DFT results

Compound	Space group	Case	Theory	Remark	Surface energy [J/m^2]
CsAlAs2Se5	P1	(010) surface	DFT-r2SCAN	may be polar	0.26
(10-11) ZrTe surface	P-6m2, hexagonal	-	DFT-r2SCAN	-	1.10
HgBe3I6	R-3	(12-32) surface	r2SCAN+rVV10	perhaps lowered by a distortion	0.18
Mn4GeP	Pnma	(101) surface	DFT-r2SCAN	-	1.48
(111) Au$_{2}$SiS$_{3}$ surface	Cmce, orthorhombic	-	r2SCAN+rVV10	perhaps lowered by a distortion	0.34
(001) AgCuCdGeSe$_{4}$ surface	I-4, tetragonal	-	r2SCAN+rVV10	-	0.56
(310) Ac$_{2}$Ni$_{2}$Ga surface	Immm, orthorhombic	treated as non-magnetic	DFT-r2SCAN	-	0.82
Hg10GeTcSe4S8	P1	(11-2) surface	r2SCAN+rVV10	perhaps lowered by a distortion	0.24
V2Ru	I4/mmm	(116) surface	DFT-r2SCAN	-	3.23
(11-20) Fe$_{8}$Ga surface	P-3m1, trigonal	-	DFT-r2SCAN	-	2.31
K2Ni2Si2O7	P63/mcm	(10-11) surface	r2SCAN+U	-	0.76
CaPd2Ga2	I4/mmm	(001) surface	DFT-r2SCAN	-	1.03